* amorphous 79.5SiO₂–13.3Al₂O₃–7.2La₂O₃ (mol%): r2SCAN+U with HSE06's shift (remark: a learned potential made the glass) calculated Tauc optical gap 6.553 eV, n at 633 nm 1.598
* Co2FeO4 [P4122]: r2SCAN+U n(Co 3d) per atom summed over filled states 7.2, centroid of the occupied Co 3d PDOS (E_VBM = 0) -2.69 eV, n(Fe 3d) per atom summed over filled states 5.6, centroid of the occupied Fe 3d PDOS (E_VBM = 0) -6.18 eV, n(O 2p) per atom summed over filled states 5.1, centroid of the occupied O 2p PDOS (E_VBM = 0) -3.85 eV
* Ba4SrO5 [I4/m], Cl on O's site, site 2b at 0 0 0.5, in the growth that favours it most: r2SCAN with HSE06 band edges (remark: further charges may be stable) charge-state +1 formation energy (EF at the VB maximum) -2.36 eV, charge-state 0 formation energy (EF at the VB maximum) 1.13 eV
* Ca3AgHf3F20 [P63/m]: r2SCAN shifted to the HSE06 gap constringence 3.4
* Sr₃GaBi [#12]: r2SCAN+rVV10 product of resistivity and electron mean free path along the least favourable axis 615 ×10⁻¹⁶ Ω m²
* Fm3̄m CrN(100) on a P4̄m2 AlInAs₂(001) [zincblende (100)] substrate: r2SCAN+rVV10 work of separation W_sep 1.53 J/m², shortest distance across the interface 1.87 Å, interface dipole -0.78 eV
* RbK₂Te₃ [#63]: r2SCAN+rVV10 luminous transmittance of a 10 nm thick film 81 %
* ζ-Mn₂N [#60]: r2SCAN + spin-orbit coupling MAE per unit volume 0.73 MJ/m³, E_MCA 0.076 meV per magnetic atom
* Fe2SbAs3 [Pm]: r2SCAN + spin-orbit coupling MAE per unit volume 0.27 MJ/m³, E_MCA 0.086 meV per magnetic atom
* Pd₈Pt₂Ge [#12]: DFT (r2SCAN) platinum electric field gradient (Vzz) -5.00 ×10²¹ V/m², EFG asymmetry (Pt) 0.16
* LaCeAg2Sb4 [P4mm]: r2SCAN+rVV10 Sb 5p partial density of states at the Fermi level per eV per Sb atom 0.24
* MnCr₂IrO₈ [#65]: r2SCAN+U iridium electric field gradient (Vzz) 15.4 ×10²¹ V/m², EFG asymmetry (Ir) 0.42, modulus of the iridium nuclear quadrupole coupling e²Qq/h 304 MHz, Ir NQR frequency ν_NQR (highest line) 157 MHz